Computed values

According to r2SCAN+rVV10, antipolar orthorhombic (Pbca) Hf0.25Zr0.75O2 doped with 3.12 cat.% Ti (σ = 0, single SQS configuration, Zr24Hf7TiO64) has a mean Bader charge on Ti atoms of 2.35 e, a mean Bader charge on Zr atoms of 2.69 e, a mean Bader charge on Hf atoms of 2.73 e and a mean Bader charge on O atoms of -1.34 e.